DFT results

| Crystal | Space group | Method | Remark | Mixing energy relative to NaBa4Ta3O12 and NaSr4Ta3O12 in the Im-3m structure [meV/atom] |
|---|---|---|---|---|
| NaBa2Sr2Ta3O12 | No. 69 | r2SCAN+rVV10 | doubtful: the cell and its end members may not have kept one structure | 2.484 |